First-principles data

When an ordered alloy formed by replacing 1 out of every 16 W atoms with Zn in W (#229) (charge-neutral W15Zn cell with Pm-3m symmetry, uniaxial tensile loading along [100], all other stress components relaxed to zero) is calculated with DFT (r2SCAN), the volume strain εV in tension at ε = 1% is 0.4 %, the volume strain εV in tension at ε = 2.5% is 1.0 %, the volume strain εV in tension at ε = 5% is 2.1 %, the volume strain εV in tension at ε = 7.5% is 2.9 %, the volume strain εV in tension at ε = 10% is 3.5 % and the volume strain εV in tension at ε = 12.5% is 3.9 %.

When NbN (#225) (under (001)[100] shear, all other stress components relaxed) is calculated with DFT (r2SCAN) (remark: in r2SCAN the structure is unstable, or nearly so, even before it's strained), the relative volume change at 11.4% shear strain is 0.1 %, the relative volume change at 11.8% shear strain is 0.1 %, the relative volume change at 12.2% shear strain is 0.1 % and the relative volume change at 14% shear strain is 0.1 %.

When ZrS2 (#164) (1T, tension along [0001], other stresses relaxed) is calculated with r2SCAN+rVV10, the volume strain εV in tension at ε = 12.5% is 12.2 % and the volume strain εV in tension at ε = 15% is 14.7 %.

When Al3Ta (#139) (D0₂₂, isotropic in-plane tension of (001), free to relax along the normal) is calculated with DFT (r2SCAN), the change in volume when biaxially strained by 0.8% is 1.3 %, the change in volume when biaxially strained by 2% is 3.2 %, the change in volume when biaxially strained by 4% is 6.4 %, the change in volume when biaxially strained by 6% is 9.5 %, the change in volume when biaxially strained by 8% is 12.5 % and the change in volume when biaxially strained by 10% is 15.4 %.

When ZrN (#225) (pulled along [111] under a steady isostatic pressure of 4 GPa, otherwise free to deform, stress and strain zeroed after pressurization) is calculated with DFT (r2SCAN), the volume strain εV in tension at ε = 1% is 0.4 %, the volume strain εV in tension at ε = 2.5% is 1.0 %, the volume strain εV in tension at ε = 5% is 2.1 %, the volume strain εV in tension at ε = 7.5% is 3.2 %, the volume strain εV in tension at ε = 10% is 4.6 % and the volume strain εV in tension at ε = 12.5% is 5.9 %.

When MoSi2 (#180) (C40 structure, (0001)[01-10] shear, all other stress components relaxed) is calculated with DFT (r2SCAN) (remark: treated as a metal, though r2SCAN gives it a small gap), the relative volume change at 21% shear strain is 1.7 %, the relative volume change at 22.3% shear strain is 1.9 %, the relative volume change at 24.5% shear strain is 2.3 % and the relative volume change at 28% shear strain is 2.7 %.

When NaCl (#225) (under (110)[1-10] shear, all other stress components relaxed) is calculated with DFT (r2SCAN) (remark: past the first instability in r2SCAN), the relative volume change at 14.9% shear strain is 4.1 %, the relative volume change at 15.8% shear strain is 4.5 %, the relative volume change at 16.6% shear strain is 5.0 %, the relative volume change at 17.5% shear strain is 5.5 %, the relative volume change at 18.4% shear strain is 6.0 % and the relative volume change at 19.2% shear strain is 6.5 %.

We ran DFT (r2SCAN) on RuSi (Pm-3m) (under a constant hydrostatic pressure of 4 GPa, in shear on (110) along [001], other stresses relaxed, stress and strain counted from the hydrostatic state) (remark: past the first instability in r2SCAN) and found that its relative volume change at 35% shear strain is 7.1 %.

When CdS (F-43m) (in shear on (111) along [11-2], other stresses relaxed) is calculated with DFT (r2SCAN), the relative volume change at 1.4% shear strain is 0.0 %, the relative volume change at 3.5% shear strain is -0.1 %, the relative volume change at 7% shear strain is -0.2 %, the relative volume change at 10.5% shear strain is -0.5 %, the relative volume change at 14% shear strain is -0.9 % and the relative volume change at 17.5% shear strain is -1.4 %.

We ran DFT (r2SCAN) on Ga2O3 (#167) (corundum phase, relaxed shear deformation on the (0001) plane in the [-1100] direction) (remark: past the first instability in r2SCAN) and found that its relative volume change at 17.5% shear strain is 2.8 %, its relative volume change at 21% shear strain is 4.2 %, its relative volume change at 22.8% shear strain is 5.1 % and its relative volume change at 24.5% shear strain is 6.0 %.

When Al2Pt (#225) (fluorite phase, (111)[11-2] shear deformation with the remaining strain components free to relax) is calculated with DFT (r2SCAN) (remark: past the first instability in r2SCAN), the relative volume change at 17.5% shear strain is -0.1 %, the relative volume change at 21% shear strain is -0.3 %, the relative volume change at 24.5% shear strain is -0.6 %, the relative volume change at 28% shear strain is -1.2 %, the relative volume change at 31.5% shear strain is -1.7 % and the relative volume change at 33% shear strain is -2.1 %.

When P (#64) (black phosphorus structure, a < c < b, uniaxial tension along [001], other stresses relaxed) is calculated with r2SCAN+rVV10, the volume strain εV in tension at ε = 15% is 13.3 %, the volume strain εV in tension at ε = 17.5% is 15.2 %, the volume strain εV in tension at ε = 20% is 16.8 %, the volume strain εV in tension at ε = 22.5% is 17.9 %, the volume strain εV in tension at ε = 25% is 18.7 % and the volume strain εV in tension at ε = 27.5% is 18.3 %.

When an ordered alloy formed by replacing 1 out of every 16 Si atoms with Se in Si (#227) (charge-neutral Si15Se cell with R3m symmetry, under [111] uniaxial tensile stress, remaining stresses zero) is calculated with DFT (r2SCAN) (remark: the cell distorts with no load, and only one orientation of that was followed; a metastable form, as the cell has a lower one with no load), the volume strain εV in tension at ε = 1% is 0.6 %, the volume strain εV in tension at ε = 2.5% is 1.5 %, the volume strain εV in tension at ε = 5% is 3.1 %, the volume strain εV in tension at ε = 7.5% is 4.7 %, the volume strain εV in tension at ε = 10% is 6.6 % and the volume strain εV in tension at ε = 12.5% is 8.5 %.

When WC (#187) (structure type WC, [0001] tensile test at a constant 4 GPa confining pressure, otherwise relaxed, stress and strain zeroed after hydrostatic loading) is calculated with DFT (r2SCAN) (remark: past the first instability in r2SCAN), the volume strain εV in tension at ε = 30% is 18.6 %, the volume strain εV in tension at ε = 32.5% is 19.9 % and the volume strain εV in tension at ε = 35% is 20.9 %.

We ran DFT (r2SCAN) on AlTi (#123) (L1₀, under negative hydrostatic pressure) (remark: run without spin, though a magnetic state lies lower at the highest stress) and found that its relative volume change at 12% mean linear strain is 40.5 %, its relative volume change at 14% mean linear strain is 48.1 %, its relative volume change at 16% mean linear strain is 56.1 %, its relative volume change at 18% mean linear strain is 64.3 % and its relative volume change at 20% mean linear strain is 72.8 %.

When ScAl3 (#221) (L1_2 structure, at 8 GPa hydrostatic pressure, uniaxial tension along [100], other stresses relaxed, stress and strain measured from the pressurized state) is calculated with DFT (r2SCAN) (remark: past the first instability in r2SCAN), the volume strain εV in tension at ε = 32.5% is 21.0 %, the volume strain εV in tension at ε = 35% is 22.4 %, the volume strain εV in tension at ε = 37.5% is 24.0 %, the volume strain εV in tension at ε = 40% is 25.9 %, the volume strain εV in tension at ε = 42.5% is 27.7 % and the volume strain εV in tension at ε = 45% is 29.6 %.